Simulation summary

crystal; symmetry; theory; result
BaCaZr2O6; P4/mmm; HSE06@PBE; calculated Eg (direct) 5.454 eV
GaAlS3; R32; DFT (LDA); electron band mass 0.44 m₀
ordered ZnSe0.25Te0.75; R3m; DFT-PBEsol; hole conductivity effective mass (directional harmonic mean) 0.187 m₀
Ca2HfZrO6; P4/mmm; DFT-PBEsol; calculated electronic band gap 3.37 eV